First-principles data

Within DFT-r2SCAN, a neutral Ba-site vacancy in Ba$_3$O$_5$Si (I4/mcm, tetragonal) (Wyck. 8h, x/a = 0.18, y/b = 0.68, z/c = 0, Ba-rich chemical potentials) is found to have a defect formation enthalpy ΔH$_f$ of 6.62 eV.
A neutral Bi-site vacancy in BiLuO$_4$ (C2/c, monoclinic) (Bi-rich conditions) was studied in DFT-r2SCAN, where its defect formation enthalpy ΔH$_f$ equals 6.45 eV.